GGA-PBEsol run on Rh₇ScCa₂P₃ (No. 119), neutral calcium-site vacancy (VCa), periodic cell with 26 atoms finished: density of states within about 0.4 eV of the Fermi level = 0.681 states/eV per atom
r2SCAN+rVV10 run on NiCuAl3 (R3m), (11-20) surface, 4.2 Å film finished: work function = 4.54 eV
PET-OMat-S (machine-learned potential) run on Tl₂LaRbBr₆ (No. 146), cesium-for-rubidium substitution (CsRb), substitution level 1/4 finished: substitution energy = -0.09 eV
optB88-vdW run on MnZr₃Sc₃Sb₂ (No. 189) (remark: doubtful: it includes the strain energy of another functional's geometry) finished: formation energy = -0.51 eV per atom
r²SCAN run on (101̄0) PdY₂As₂ surface (No. 186), 14.7 Å thick finished: mean distance to the nearest neighbour = 2.714 Å, distance between the film's outermost nuclei = 13.22 Å, shortest distance between two atoms = 2.347 Å
GGA-PBEsol run on AlPd₅Y (No. 123), silver-for-palladium substitution (AgPd) (12-fold site), substitution level 1/20 finished: density of states within about 0.4 eV of the Fermi level = 0.340 states/eV per atom
HSE run on Ti3Rh (Cmcm), (001) surface, 4.4 Å film finished: density of states within about 0.2 eV of the Fermi level = 0.863 states/eV per atom
GGA-PBEsol run on Al2PBi (I-42d), C substituting for P, 1 in 8 finished: computed widest gap near the Fermi level = 0.656 eV, computed gap between filled and empty levels = 0.000 eV